Computed values

With r²SCAN+D4, we obtain for a (11-20) slab of AsHg2K2Sb [No. 156] (7.0-Å-thick slab) a valence band maximum below the vacuum level of 4.00 eV.